pristine NiSi(010) in the Pnma setting with b as the smallest lattice parameter, Si atom (in I2Si; bonded to 2 I, and to 2 Si of the surface) of reacted SiI4 (split into I2Si (on Ni and Si) and 2 × I (on Ni and Si)), coverage 0.89 × 10¹⁴ cm⁻² by r2SCAN+rVV10 (remark: the thin slab distorts; the surface is metastable, as it has a lower form; other products may be lower) -> shortest Si-I bond distance 2.55 Å, d<sub>max</sub>(Si–I) 2.59 Å, shortest bond length Si-Si (to the surface) 2.29 Å, longest bond length Si-Si (to the surface) 2.33 Å, vertical offset Δz from the highest non-H atom of the pre-adsorption surface 1.6 Å
Ru(0001), with a full layer of H in fcc hollows, Si atom (in I3Si; bonded to 3 I, and to Ru of the surface) of reacted SiI4 (split into I3Si (on Ru) and I (on Ru)), coverage 0.99 per nm² by r2SCAN+rVV10 (remark: other products may be lower) -> shortest Si-I bond distance 2.50 Å, d<sub>max</sub>(Si–I) 2.51 Å, distance from adsorbate Si to the bonded surface Ru atom 2.41 Å, vertical offset Δz from the highest non-H atom of the pre-adsorption surface 2.7 Å